a-SiO₂ slab with 4.1 surface OH per nm², reaction [C2F3O2]* + Hf(NMe2)4 → NMe2* + [C2F3O2]Hf(NMe2)3 (Hf(NMe2)4 = tetrakis(dimethylamido)hafnium) at a full inhibitor layer of CF3COOH (bound by CF3COOH + OH* → C2O2F3* + H2O; 3.4 per nm²), less one molecule per cell,, surface cell area 1.45 nm²; r2SCAN+rVV10 (remark: an unconfirmed saddle; one patch of a glass that a learned potential made; the slab has a lower form); Hf–O distance of the forming or breaking bond in the activated complex: 3.97 angstrom; N–Si distance of the forming or breaking bond in the activated complex: 2.81 angstrom; Hf–N distance of the forming or breaking bond in the activated complex: 2.12 angstrom; O–Si distance of the forming or breaking bond in the activated complex: 1.67 angstrom
a-HfO₂ slab with 6.7 surface OH per nm², reaction HfCl4 → HfCl3* + Cl* at a full inhibitor layer of butanethiol (bound by BuSH + OH* → C4H9S* + H2O; 3.3 per nm²), less one molecule per cell,, surface cell area 1.19 nm²; r2SCAN+rVV10 (remark: one patch of a glass that a learned potential made); Hf–O distance of the forming or breaking bond in the activated complex: 2.76 angstrom; shorter of the two reacting Cl-Hf distances at the TS: 2.85 angstrom; larger reactive Cl-Hf separation at the transition state: 3.05 angstrom
bare Ru(0001), reaction [C2H5O]* + HfCl4 → Cl* + [C2H5O]HfCl3* at a full inhibitor layer of ethanol (bound by EtOH → C2H5O* + ½ H2; 5.7 per nm²), less one molecule per cell,, 1.57 nm² cell; r2SCAN+rVV10 (remark: an unconfirmed saddle); Hf–O distance of the forming or breaking bond in the activated complex: 2.00 angstrom; Hf–Cl distance of the forming or breaking bond in the activated complex: 3.77 angstrom; Cl–Ru distance of the forming or breaking bond in the activated complex: 2.33 angstrom